Relaxed structures from a DFT study of C substituting for Si at the metastable form of the coincidence interface of Si-terminated NiSi2(111) with N-terminated TiN(111)

They can include metastable forms and reference structures, such as a clean host or a free molecule. Learned potentials proposed many of the starting structures, and made any amorphous part.

A periodic cell (CN48Ni36Si71Ti36), relaxed in r2SCAN with the first 45 atoms held:
192
Lattice="9.52 3.2978 0 -7.616 6.5957 0 -0.0978 -0.2688 24.8727" pbc="T T T"
Ti 0.23 1.734 19.207
Ti 2.212 3.739 19.192
Ti -0.53 4.455 19.18
Ti 3.134 1.023 19.334
Ti -2.58 2.3 19.33
Ti -3.425 4.989 19.309
Ti -6.394 5.539 19.324
Ti 4.136 5.991 19.331
Ti 1.374 6.605 19.339
Ti 7.956 2.834 19.395
Ti 5.018 3.283 19.395
Ti -1.523 7.114 19.366
N 4.733 1.567 20.428
N 1.815 2.122 20.371
N -0.968 2.896 20.363
N 6.617 3.94 20.432
N 1.079 4.915 20.362
N 0.097 7.712 20.428
N 0.018 0.171 20.532
N 3.673 4.339 20.528
N -1.768 5.422 20.497
N -3.869 3.402 20.581
N -4.79 5.954 20.581
N 2.978 7.175 20.591
Si -5.063 4.414 21.464
Si 0.92 1.249 21.676
Si -1.271 4.122 21.666
Si 2.285 4.577 21.665
Si 6.45 4.294 22.107
Si 0.495 7.688 22.103
Si -3.096 7.839 22.106
Ni -3.22 3.271 22.644
Ni -4.995 6.576 22.648
Ni 2.54 6.683 22.647
Ni 0.652 3.313 22.863
Ni 8.339 3.252 22.881
Ni 4.474 3.402 22.885
Ni -1.339 6.583 22.905
Si -1.232 2.18 23.397
Si 2.574 2.246 23.407
Si 0.606 5.511 23.41
Si 6.363 2.216 23.459
Si -3.17 5.428 23.485
Si 4.391 5.565 23.486
Si 2.633 8.836 23.491
Si -3.124 3.586 0.08
Si -4.957 6.873 0.082
Si 2.636 6.938 0.08
Si 0.724 3.61 0.204
Si 8.389 3.606 0.216
Si 4.499 3.654 0.22
Si -1.21 6.854 0.234
Ni -1.225 2.518 0.921
Ni 2.636 2.462 0.933
Ni 6.428 2.507 0.931
Ni 0.754 5.841 0.941
Ni -3.115 5.758 0.989
Ni 4.5 5.846 0.997
Ni 2.669 9.103 0.982
Si 0.706 1.419 1.686
Si -1.169 4.709 1.687
Si 2.614 4.688 1.698
Si 6.41 4.717 1.701
Si -3.091 7.979 1.712
Si 0.735 8.024 1.715
Si -5.001 4.711 1.781
Si -1.221 2.525 3.251
Si 2.606 2.505 3.261
Si 6.405 2.523 3.273
Si -3.128 5.803 3.295
Si 0.709 5.844 3.267
Si 4.492 5.841 3.304
Si 2.619 9.118 3.287
Ni 0.679 1.435 4.004
Ni -1.189 4.73 4.009
Ni 2.585 4.701 4.03
Ni 6.402 4.724 4.034
Ni -5.028 4.733 4.128
Ni -3.115 8 4.055
Ni 0.7 8.046 4.058
Si -3.101 3.631 4.807
Si 0.682 3.613 4.831
Si 4.499 3.619 4.805
Si 8.306 3.646 4.841
Si -1.199 6.923 4.816
Si 2.583 6.905 4.841
Si -5.049 6.944 4.856
Si 0.658 1.443 6.37
Si -1.213 4.745 6.36
Si 2.561 4.709 6.388
Si 6.386 4.742 6.38
Si -5.063 4.751 6.442
Si -3.137 8.038 6.4
Si 0.684 8.046 6.407
Ni 0.647 3.614 7.14
Ni 4.484 3.635 7.093
Ni -3.115 3.66 7.089
Ni -1.204 6.932 7.12
Ni 2.562 6.89 7.141
Ni 8.289 3.671 7.159
Ni -5.085 6.977 7.179
Si 6.385 2.551 7.934
Si 4.497 5.817 7.911
Si -3.142 5.886 7.865
Si -1.25 2.546 8.027
Si 2.586 2.601 8.002
Si 0.655 5.795 7.996
Si 2.546 9.095 7.958
Si -3.137 3.804 9.416
Si -1.287 6.97 9.537
Si 0.612 3.599 9.55
Si 4.525 3.669 9.555
Si 8.284 3.689 9.596
Si 2.472 6.786 9.556
Si -5.239 7.159 9.623
Ni -3.275 6.057 10.089
Ni 6.406 2.514 10.158
Ni 0.487 5.774 10.246
Ni 4.588 5.857 10.17
Ni 2.453 9 10.219
Ni -1.512 2.677 10.343
Ni 2.618 2.753 10.273
Si -5.024 4.78 10.552
Ni 0.512 1.536 10.813
Si 4.513 1.596 11.222
Si 6.417 4.435 11.328
Si -1.546 5.04 11.251
Si 0.432 7.875 11.265
C -0.706 2.466 11.942
Si 2.229 3.752 12.247
Si 4.204 6.091 12.303
Si -6.365 5.574 12.356
N 4.734 1.639 12.989
N 6.656 3.961 13.047
N -1.836 5.355 12.98
N 0.114 7.704 13.016
N 3.71 4.52 13.066
N 1.094 4.837 13.126
N 2.993 7.196 13.098
N -0.859 2.705 13.158
N -4.884 6.029 13.219
N 0.114 -0.064 13.263
N 1.966 2.323 13.272
N -3.926 3.256 13.257
Ti 6.375 2.15 14.144
Ti -0.28 5.994 14.089
Ti -3.179 6.574 14.121
Ti -1.26 0.986 14.262
Ti 3.599 2.713 14.336
Ti -2.301 3.845 14.261
Ti 1.637 0.687 14.362
Ti 0.668 3.329 14.424
Ti 5.447 4.884 14.371
Ti 2.515 5.542 14.442
Ti 1.551 8.222 14.376
Ti -5.036 4.437 14.488
N -1.557 7.132 15.429
N 3.242 1.092 15.544
N -2.528 2.183 15.541
N 7.918 2.743 15.538
N -0.636 4.423 15.502
N -3.445 4.964 15.548
N 0.308 1.649 15.573
N 5.12 3.269 15.56
N 2.265 3.857 15.601
N -6.345 5.512 15.644
N 4.133 6.04 15.636
N 1.254 6.607 15.57
Ti -1.89 5.511 16.72
Ti 0.015 0.004 16.816
Ti 4.789 1.643 16.804
Ti 1.936 2.197 16.808
Ti -0.956 2.742 16.776
Ti -3.816 3.297 16.829
Ti 6.657 3.843 16.824
Ti 3.83 4.409 16.839
Ti 0.952 4.986 16.792
Ti -4.696 6.042 16.815
Ti 0.036 7.71 16.789
Ti 2.87 7.167 16.877
N 1.589 0.544 18.031
N -1.312 1.119 18.048
N 0.635 3.305 17.962
N -2.214 3.888 18.006
N 2.563 5.495 18.039
N -0.283 6.101 18.033
N 6.364 2.204 18.109
N 3.538 2.696 18.051
N -5.062 4.413 18.082
N 5.399 4.932 18.084
N -3.126 6.601 18.061
N 1.579 8.274 18.083

A periodic cell (CN48Ni36Si71Ti36), relaxed in r2SCAN with the first 45 atoms held:
192
Lattice="9.52 3.2978 0 -7.616 6.5957 0 -0.0978 -0.2688 24.8727" pbc="T T T"
Ti 0.23 1.734 19.207
Ti 2.212 3.739 19.192
Ti -0.53 4.455 19.18
Ti 3.134 1.023 19.334
Ti -2.58 2.3 19.33
Ti -3.425 4.989 19.309
Ti -6.394 5.539 19.324
Ti 4.136 5.991 19.331
Ti 1.374 6.605 19.339
Ti 7.956 2.834 19.395
Ti 5.018 3.283 19.395
Ti -1.523 7.114 19.366
N 4.733 1.567 20.428
N 1.815 2.122 20.371
N -0.968 2.896 20.363
N 6.617 3.94 20.432
N 1.079 4.915 20.362
N 0.097 7.712 20.428
N 0.018 0.171 20.532
N 3.673 4.339 20.528
N -1.768 5.422 20.497
N -3.869 3.402 20.581
N -4.79 5.954 20.581
N 2.978 7.175 20.591
Si -5.063 4.414 21.464
Si 0.92 1.249 21.676
Si -1.271 4.122 21.666
Si 2.285 4.577 21.665
Si 6.45 4.294 22.107
Si 0.495 7.688 22.103
Si -3.096 7.839 22.106
Ni -3.22 3.271 22.644
Ni -4.995 6.576 22.648
Ni 2.54 6.683 22.647
Ni 0.652 3.313 22.863
Ni 8.339 3.252 22.881
Ni 4.474 3.402 22.885
Ni -1.339 6.583 22.905
Si -1.232 2.18 23.397
Si 2.574 2.246 23.407
Si 0.606 5.511 23.41
Si 6.363 2.216 23.459
Si -3.17 5.428 23.485
Si 4.391 5.565 23.486
Si 2.633 8.836 23.491
Si -3.102 3.607 0.075
Si -4.941 6.892 0.078
Si 2.653 6.959 0.078
Si 0.747 3.632 0.2
Si 8.411 3.635 0.214
Si 4.517 3.677 0.216
Si -1.188 6.881 0.231
Ni 2.658 2.483 0.93
Ni 6.448 2.54 0.918
Ni -1.198 2.554 0.923
Ni 0.775 5.864 0.934
Ni -3.09 5.785 0.982
Ni 4.525 5.875 0.977
Ni 2.691 9.129 0.983
Si 0.728 1.448 1.683
Si -1.146 4.746 1.693
Si 2.642 4.717 1.676
Si 6.436 4.753 1.687
Si -3.062 8.008 1.702
Si 0.753 8.053 1.697
Si -4.973 4.739 1.769
Si 2.645 2.545 3.254
Si -1.178 2.591 3.25
Si 6.442 2.578 3.254
Si -3.088 5.851 3.286
Si 0.752 5.889 3.258
Si 4.54 5.888 3.28
Si 2.655 9.16 3.284
Ni 0.713 1.481 4.001
Ni 2.644 4.745 3.993
Ni -1.147 4.804 4.027
Ni 6.45 4.787 4.008
Ni -3.066 8.051 4.035
Ni 0.725 8.094 4.024
Ni -4.979 4.774 4.112
Si -3.05 3.687 4.816
Si 0.738 3.673 4.797
Si 4.56 3.672 4.786
Si 8.34 3.694 4.825
Si -5.001 6.993 4.825
Si -1.159 6.998 4.849
Si 2.615 6.959 4.793
Si 2.644 4.779 6.339
Si 0.709 1.516 6.364
Si -4.992 4.803 6.425
Si -1.15 4.843 6.379
Si 6.458 4.825 6.355
Si -3.076 8.102 6.38
Si 0.721 8.124 6.375
Ni -3.025 3.723 7.108
Ni 0.739 3.709 7.086
Ni 4.578 3.711 7.065
Ni 8.329 3.734 7.133
Ni -5.018 7.033 7.121
Ni 2.593 6.957 7.068
Ni -1.157 7.051 7.187
Si 4.545 5.909 7.831
Si 2.686 2.688 7.946
Si -3.086 5.938 7.883
Si 2.589 9.16 7.937
Si -1.132 2.631 8.029
Si 6.433 2.674 8.026
Si 0.702 5.878 7.968
Si 0.797 3.729 9.477
Si -3.054 3.821 9.514
Si 8.293 3.824 9.532
Si 4.576 3.866 9.535
Si 2.443 6.863 9.492
Si -5.106 7.203 9.494
Si -1.268 7.14 9.603
Ni 4.491 6.071 10.028
Ni -3.21 6.15 10.102
Ni 0.633 1.534 10.201
Ni 2.74 2.811 10.213
Ni 0.461 5.835 10.229
Ni 2.401 8.996 10.194
Ni 6.464 2.723 10.339
Ni -1.198 2.957 10.319
Si -5.003 4.912 10.475
Si 4.49 1.635 11.235
Si -1.556 5.092 11.276
Si 0.525 7.875 11.285
C 6.583 3.515 11.898
Si 2.253 3.82 12.181
Si 4.236 6.076 12.217
Si 0.264 1.689 12.275
Si -6.322 5.543 12.323
N 4.711 1.632 13.011
N 6.674 3.87 13.048
N 3.717 4.51 13.027
N -1.849 5.388 13
N 0.135 7.726 13.031
N 0.144 0.079 13.134
N 1.805 2.287 13.115
N 1.094 4.848 13.103
N 3.006 7.206 13.069
N -0.881 2.623 13.209
N -3.913 3.211 13.219
N -4.88 6.029 13.227
Ti -2.233 3.759 14.146
Ti -0.256 6.013 14.101
Ti -3.177 6.549 14.115
Ti 6.346 2.076 14.254
Ti 3.551 2.701 14.331
Ti -1.265 1.069 14.437
Ti 0.61 3.355 14.41
Ti 5.358 4.911 14.417
Ti 2.521 5.544 14.404
Ti 1.545 8.251 14.381
Ti 1.658 0.609 14.476
Ti -5.019 4.415 14.466
N -0.652 4.421 15.502
N -3.434 4.938 15.526
N 1.256 6.619 15.55
N -1.562 7.111 15.456
N 3.253 1.081 15.561
N 0.31 1.65 15.61
N -2.554 2.18 15.558
N 7.91 2.727 15.576
N 5.096 3.244 15.556
N 2.254 3.849 15.57
N -6.343 5.513 15.625
N 4.127 6.031 15.618
Ti -1.898 5.507 16.712
Ti 0.009 -0.018 16.841
Ti 4.768 1.634 16.798
Ti 1.921 2.197 16.808
Ti -0.973 2.747 16.787
Ti -3.802 3.276 16.816
Ti 6.649 3.822 16.844
Ti 3.825 4.395 16.828
Ti 0.963 4.982 16.777
Ti -4.715 6.047 16.824
Ti 2.887 7.159 16.848
Ti 0.038 7.705 16.806
N 1.585 0.543 18.038
N 0.634 3.314 17.962
N -2.217 3.889 18.011
N 2.566 5.494 18.034
N -0.281 6.093 18.032
N -1.322 1.114 18.054
N 6.356 2.193 18.113
N 3.526 2.693 18.051
N -5.058 4.406 18.076
N 5.392 4.928 18.085
N -3.129 6.596 18.065
N 1.586 8.261 18.086

A periodic cell (CN48Ni36Si71Ti36), relaxed in r2SCAN with the first 45 atoms held:
192
Lattice="9.52 3.2978 0 -7.616 6.5957 0 -0.0978 -0.2688 24.8727" pbc="T T T"
Ti 0.23 1.734 19.207
Ti 2.212 3.739 19.192
Ti -0.53 4.455 19.18
Ti 3.134 1.023 19.334
Ti -2.58 2.3 19.33
Ti -3.425 4.989 19.309
Ti -6.394 5.539 19.324
Ti 4.136 5.991 19.331
Ti 1.374 6.605 19.339
Ti 7.956 2.834 19.395
Ti 5.018 3.283 19.395
Ti -1.523 7.114 19.366
N 4.733 1.567 20.428
N 1.815 2.122 20.371
N -0.968 2.896 20.363
N 6.617 3.94 20.432
N 1.079 4.915 20.362
N 0.097 7.712 20.428
N 0.018 0.171 20.532
N 3.673 4.339 20.528
N -1.768 5.422 20.497
N -3.869 3.402 20.581
N -4.79 5.954 20.581
N 2.978 7.175 20.591
Si -5.063 4.414 21.464
Si 0.92 1.249 21.676
Si -1.271 4.122 21.666
Si 2.285 4.577 21.665
Si 6.45 4.294 22.107
Si 0.495 7.688 22.103
Si -3.096 7.839 22.106
Ni -3.22 3.271 22.644
Ni -4.995 6.576 22.648
Ni 2.54 6.683 22.647
Ni 0.652 3.313 22.863
Ni 8.339 3.252 22.881
Ni 4.474 3.402 22.885
Ni -1.339 6.583 22.905
Si -1.232 2.18 23.397
Si 2.574 2.246 23.407
Si 0.606 5.511 23.41
Si 6.363 2.216 23.459
Si -3.17 5.428 23.485
Si 4.391 5.565 23.486
Si 2.633 8.836 23.491
Si -3.116 3.556 0.078
Si -4.954 6.839 0.082
Si 2.638 6.903 0.081
Si 0.731 3.567 0.204
Si 4.506 3.612 0.22
Si 8.398 3.566 0.218
Si -1.205 6.818 0.235
Ni 2.645 2.417 0.937
Ni -1.218 2.478 0.925
Ni 6.435 2.47 0.935
Ni 0.757 5.795 0.944
Ni -3.113 5.719 0.986
Ni 4.508 5.805 0.988
Ni 2.677 9.057 0.992
Si 0.711 1.373 1.688
Si 2.624 4.642 1.689
Si -1.171 4.665 1.69
Si 6.416 4.677 1.706
Si -3.08 7.932 1.718
Si 0.739 7.976 1.718
Si -4.991 4.659 1.783
Si 2.621 2.422 3.266
Si -1.212 2.456 3.255
Si 6.417 2.456 3.281
Si -3.126 5.728 3.294
Si 0.713 5.763 3.269
Si 4.507 5.763 3.294
Si 2.627 9.034 3.3
Ni 0.69 1.353 4.006
Ni 2.605 4.615 4.011
Ni -1.199 4.657 4.011
Ni 6.414 4.661 4.044
Ni -5.012 4.636 4.134
Ni -3.094 7.92 4.064
Ni 0.703 7.959 4.062
Si 0.687 3.541 4.802
Si 4.516 3.538 4.802
Si 8.314 3.566 4.839
Si 2.591 6.807 4.834
Si -5.033 6.853 4.84
Si -3.089 3.55 4.859
Si -1.193 6.833 4.851
Si 0.656 1.343 6.375
Si -5.045 4.607 6.446
Si -1.223 4.639 6.375
Si 2.585 4.586 6.37
Si 6.397 4.663 6.399
Si -3.121 7.905 6.421
Si 0.675 7.92 6.401
Ni 0.638 3.532 7.08
Ni 4.516 3.518 7.083
Ni 8.283 3.565 7.149
Ni -5.084 6.834 7.137
Ni 2.558 6.752 7.124
Ni -3.106 3.551 7.184
Ni -1.197 6.807 7.18
Si 6.421 2.427 7.937
Si 2.573 2.484 7.943
Si -3.129 5.732 7.934
Si 2.485 8.929 7.91
Si 0.698 5.676 8.045
Si 4.507 5.723 7.954
Si -1.237 2.45 8.06
Si -5.184 6.329 9.402
Si 0.661 3.497 9.453
Si 4.74 3.577 9.47
Si 8.373 3.593 9.613
Si 2.619 6.631 9.622
Si -1.141 6.814 9.597
Si -3.098 3.664 9.747
Ni 6.502 2.38 10.18
Ni 2.761 2.957 10.203
Ni 4.636 5.651 10.193
Ni -3.152 6 10.176
Ni 2.436 8.783 10.166
Ni 1.01 1.309 10.316
Ni 0.627 5.601 10.318
Ni -1.208 2.49 10.37
C 3.042 1.067 10.533
Si 4.642 1.606 11.31
Si 6.531 4.408 11.307
Si -1.459 4.92 11.308
Si 0.536 7.761 11.275
Si 2.232 3.909 12.219
Si -6.287 5.576 12.221
Si 0.261 1.714 12.284
Si 4.237 6.094 12.26
N 4.729 1.665 13.044
N -1.826 5.385 12.99
N 3.036 7.237 13.04
N 0.148 7.725 13.02
N 0.159 0.099 13.107
N 1.807 2.341 13.105
N 6.649 3.945 13.055
N 3.705 4.533 13.084
N -0.856 2.665 13.229
N -3.905 3.255 13.234
N 1.083 4.898 13.159
N -4.862 6.04 13.17
Ti -0.267 6.054 14.121
Ti -3.168 6.564 14.114
Ti 6.373 2.182 14.164
Ti -2.235 3.793 14.184
Ti -1.339 1.069 14.343
Ti 3.544 2.732 14.339
Ti 1.573 8.281 14.349
Ti 0.61 3.363 14.434
Ti 5.419 4.888 14.361
Ti 2.525 5.575 14.44
Ti 1.662 0.614 14.453
Ti -5.019 4.438 14.454
N -1.556 7.146 15.435
N 3.254 1.097 15.548
N 7.923 2.748 15.549
N 5.096 3.266 15.549
N -0.645 4.442 15.519
N -3.431 4.962 15.527
N 0.316 1.662 15.599
N -2.546 2.195 15.557
N 2.259 3.869 15.582
N -6.337 5.533 15.61
N 4.133 6.056 15.624
N 1.261 6.649 15.555
Ti -1.894 5.513 16.723
Ti 0.014 0.009 16.826
Ti 4.78 1.64 16.784
Ti 1.941 2.21 16.809
Ti -0.957 2.75 16.789
Ti -3.811 3.299 16.819
Ti 6.652 3.839 16.828
Ti 3.83 4.423 16.831
Ti 0.967 4.997 16.787
Ti -4.71 6.06 16.81
Ti 0.037 7.72 16.793
Ti 2.876 7.201 16.854
N 1.588 0.552 18.032
N 3.536 2.705 18.047
N 0.64 3.317 17.961
N -2.215 3.892 18.01
N 2.57 5.511 18.034
N -0.283 6.105 18.03
N -1.321 1.119 18.05
N 6.357 2.203 18.108
N -5.058 4.418 18.076
N 5.398 4.937 18.083
N -3.128 6.603 18.06
N 1.579 8.279 18.086

A periodic cell (CN48Ni36Si71Ti36), relaxed in r2SCAN with the first 45 atoms held:
192
Lattice="9.52 3.2978 0 -7.616 6.5957 0 -0.0978 -0.2688 24.8727" pbc="T T T"
Ti 0.23 1.734 19.207
Ti 2.212 3.739 19.192
Ti -0.53 4.455 19.18
Ti 3.134 1.023 19.334
Ti -2.58 2.3 19.33
Ti -3.425 4.989 19.309
Ti -6.394 5.539 19.324
Ti 4.136 5.991 19.331
Ti 1.374 6.605 19.339
Ti 7.956 2.834 19.395
Ti 5.018 3.283 19.395
Ti -1.523 7.114 19.366
N 4.733 1.567 20.428
N 1.815 2.122 20.371
N -0.968 2.896 20.363
N 6.617 3.94 20.432
N 1.079 4.915 20.362
N 0.097 7.712 20.428
N 0.018 0.171 20.532
N 3.673 4.339 20.528
N -1.768 5.422 20.497
N -3.869 3.402 20.581
N -4.79 5.954 20.581
N 2.978 7.175 20.591
Si -5.063 4.414 21.464
Si 0.92 1.249 21.676
Si -1.271 4.122 21.666
Si 2.285 4.577 21.665
Si 6.45 4.294 22.107
Si 0.495 7.688 22.103
Si -3.096 7.839 22.106
Ni -3.22 3.271 22.644
Ni -4.995 6.576 22.648
Ni 2.54 6.683 22.647
Ni 0.652 3.313 22.863
Ni 8.339 3.252 22.881
Ni 4.474 3.402 22.885
Ni -1.339 6.583 22.905
Si -1.232 2.18 23.397
Si 2.574 2.246 23.407
Si 0.606 5.511 23.41
Si 6.363 2.216 23.459
Si -3.17 5.428 23.485
Si 4.391 5.565 23.486
Si 2.633 8.836 23.491
Si -3.077 3.557 0.074
Si -4.911 6.841 0.077
Si 2.678 6.908 0.078
Si 0.776 3.57 0.199
Si 4.551 3.616 0.216
Si 8.446 3.568 0.212
Si -1.156 6.819 0.229
Ni 2.692 2.422 0.926
Ni -1.171 2.477 0.912
Ni 6.491 2.47 0.917
Ni 0.808 5.798 0.932
Ni -3.057 5.721 0.982
Ni 4.557 5.806 0.983
Ni 2.731 9.065 0.978
Si 0.766 1.378 1.678
Si 2.674 4.646 1.685
Si -1.111 4.662 1.676
Si 6.47 4.674 1.691
Si -3.025 7.941 1.694
Si 0.801 7.98 1.7
Si -4.934 4.664 1.77
Si -1.129 2.453 3.239
Si 2.702 2.437 3.251
Si 6.514 2.455 3.256
Si -3.027 5.739 3.285
Si 0.803 5.768 3.257
Si 4.59 5.769 3.289
Si 2.724 9.048 3.282
Ni 0.776 1.365 3.996
Ni 2.687 4.627 4.005
Ni 6.501 4.647 4.015
Ni -1.095 4.651 3.985
Ni -2.998 7.945 4.018
Ni 0.815 7.967 4.027
Ni -4.914 4.652 4.108
Si -2.988 3.545 4.809
Si 0.787 3.546 4.812
Si 4.603 3.548 4.796
Si 8.408 3.561 4.822
Si -1.084 6.845 4.792
Si 2.697 6.821 4.827
Si -4.923 6.871 4.8
Si 0.789 1.344 6.36
Si -4.891 4.645 6.423
Si -1.068 4.647 6.355
Si 2.683 4.618 6.374
Si 6.521 4.627 6.369
Si -2.958 7.945 6.369
Si 0.827 7.922 6.394
Ni -1.048 6.822 7.048
Ni -2.964 3.533 7.088
Ni 0.787 3.52 7.105
Ni 4.625 3.548 7.08
Ni 8.41 3.555 7.129
Ni 2.725 6.771 7.114
Ni -4.904 6.882 7.075
Si -2.95 5.779 7.829
Si 2.71 8.998 7.833
Si 6.524 2.393 7.919
Si 2.725 2.499 7.938
Si 4.657 5.726 7.923
Si -1.09 2.412 8.008
Si 0.765 5.709 8.098
Si -2.843 3.673 9.434
Si 0.717 3.446 9.485
Si 4.723 3.563 9.511
Si 2.708 6.653 9.519
Si -4.905 7.03 9.465
Si 8.423 3.39 9.618
Ni -3.029 5.905 10.042
Ni 2.816 8.857 10.031
Ni 0.779 1.286 10.229
Ni 6.534 2.317 10.166
Ni 2.797 2.677 10.223
Ni 4.834 5.723 10.179
Ni -1.288 2.358 10.305
Ni 0.941 5.463 10.422
Si -4.776 4.642 10.53
C -1.72 7.173 10.755
Si 6.562 4.338 11.292
Si 0.117 7.402 11.349
Si 4.486 1.621 11.352
Si -1.274 5.409 11.378
Si 0.23 1.709 12.247
Si 2.194 3.926 12.178
Si -6.277 5.584 12.252
Si 4.231 6.106 12.268
N 6.621 3.914 13.043
N 3.672 4.548 13.041
N 3.002 7.241 13.045
N 0.14 0.085 13.08
N 4.677 1.679 13.089
N 1.778 2.347 13.067
N -1.838 5.421 13.065
N 0.077 7.705 13.09
N -0.885 2.667 13.194
N 1.061 4.903 13.206
N -4.868 6.064 13.205
N -3.92 3.258 13.256
Ti -3.181 6.574 14.15
Ti 6.336 2.182 14.174
Ti -2.245 3.788 14.164
Ti -0.277 6.037 14.232
Ti -1.363 1.062 14.334
Ti 1.547 8.275 14.341
Ti 3.5 2.749 14.354
Ti 0.592 3.36 14.417
Ti 5.4 4.886 14.362
Ti 2.508 5.575 14.44
Ti 1.63 0.63 14.46
Ti -5.035 4.448 14.475
N 7.906 2.749 15.55
N -0.663 4.428 15.537
N -3.444 4.961 15.538
N -1.578 7.153 15.478
N 3.23 1.102 15.559
N 0.294 1.663 15.594
N -2.562 2.194 15.551
N 5.077 3.271 15.556
N 2.238 3.872 15.587
N -6.357 5.538 15.612
N 4.121 6.055 15.627
N 1.254 6.653 15.573
Ti -1.918 5.509 16.745
Ti 0.006 0.009 16.828
Ti 4.763 1.644 16.798
Ti 1.924 2.211 16.813
Ti -0.965 2.75 16.783
Ti -3.819 3.296 16.821
Ti 6.64 3.843 16.831
Ti 3.82 4.426 16.834
Ti 0.964 4.993 16.794
Ti -4.729 6.063 16.82
Ti 0.022 7.729 16.806
Ti 2.857 7.198 16.852
N 1.577 0.555 18.037
N -1.327 1.119 18.05
N 3.526 2.708 18.05
N 0.631 3.316 17.966
N -2.221 3.887 18.016
N 2.565 5.512 18.04
N -0.287 6.105 18.034
N 6.349 2.205 18.113
N -5.065 4.418 18.076
N 5.39 4.936 18.085
N -3.137 6.604 18.065
N 1.575 8.281 18.09
